1. MnO2 (R-3m): DFT-HSE06 computed least direct gap 3.46 eV [experiment: MnO2 (pyrolusite, P42/mnm): band gap 0.25 eV]